crystal; case; theory; remark; adsorption energy for molecular (undissociated) adsorption, negative if favorable [eV]
OH/H-terminated Si(100)-(2×1) (one of each per dimer, all OH on the same side of the dimer row); methoxo(methyl)bis(methylcyclopentadienyl)hafnium adsorbed, surface cell area 1.18 nm²; r²SCAN+rVV10; not checked against measurements; -1.06